First-principles data

Compound, Case, Functional, Remark, Quadrupole coupling C_Q of ¹⁷O [MHz], Field-gradient asymmetry η
a-InGaZnO4 (cooling rate 270 K/ps), "O atom (bonded to 2 Ga and 1 Zn; 3.43 Å from the defect) at interstitial H (charge -1; as a hydroxyl; nearest metals Zn at 2.4 Å, Zn at 2.5 Å, In at 2.7 Å, In at 2.8 Å and Ga at 3.2 Å)", DFT-r2SCAN, "such values missed their lab check; a learned potential made the glass; metals trap two of the electrons, and in HSE06 such forms are almost never as stable as charge +1", 3.93, 0.74